N12 predicts that ZnInPTe in R3m has a calculated E_gap of 0.67 eV.
GW (G₀W₀@r2SCAN) gives C4H4I2 in P-1 a calculated E_gap of 4.91 eV.
HSE12 predicts that Sr3In2O4Te2 in R-3m has a calculated E_gap of 0.00 eV.
optB88-vdW gives MoZn12 in Im-3 a calculated E_gap of 0.00 eV.
SCAN+rVV10 predicts that CdAl4Sb4Te in R3m has a calculated E_gap of 1.44 eV.
DSH gives InSeF in C2/m a calculated E_gap of 2.43 eV.
revTPSS gives Pb4CdS3Se2 in I4mm a calculated E_gap of 0.37 eV.
revTPSS predicts that Zr2CoSi3 in P6_3/mmc has a calculated E_gap of 0.00 eV.